Mo(NMe2)4 adsorbed on amorphous SiO2 with 4.1 Si-CH3 per nm², molecular adsorbate, areal density 0.69 nm⁻²
functional: rev-vdW-DF2//r²SCAN+rVV10
remark: not checked against measurements; one small patch, and a learned potential made the glass
binding energy to the surface (negative if bound): -0.60 eV

GeCl4 on fluorinated alpha-Al2O3(0001) with 15.3 bridge-bonded F per nm², molecular adsorbate, areal density 0.73 nm⁻²
functional: RPBE-D3//r²SCAN+rVV10
remark: not checked against measurements
binding energy to the surface (negative if bound): -0.35 eV

acetic acid adsorbed on Si(100)-(2×1), with one OH and one H on each dimer, and every OH on the same side of the row, molecular adsorbate, areal density 0.85 nm⁻²
functional: HSE06-D3//r²SCAN+rVV10
remark: not checked against measurements; at best metastable, as a reacted form is lower in r2SCAN+rVV10
binding energy to the surface (negative if bound): -0.78 eV

cyclo[C(CH2CH3)CH2CH2CH2CH2CH] adsorbed on Mo(110)
functional: RPBE//rev-vdW-DF2
remark: the same calculation in rev-vdW-DF2 missed its lab check
ΔE_ads (negative for stable adsorption): 0.23 eV
reaction energy of formation from gaseous CH4 and gaseous H2: 7.73 eV